Calculated properties

hydroxylated (101) face of α-cristobalite SiO2 with 4.9 OH nm⁻² present as single silanols, band of the bend of OH bonded to Si (mixed with the Si-O stretch of OH bonded to Si; motion of the slab's own bonds; the higher in wavenumber of 2 such; one mode per cell) at the reacting site before the step O-HfCl3* + O → O-HfOCl2* + Cl (earlier: HfCl4 binds at O-H and loses Cl as HCl), 1.6 nm² supercell
functional: rev-vdW-DF2
remark: not checked against measurements
IR band intensity per simulation cell (electric field along the surface normal): 10 km/mol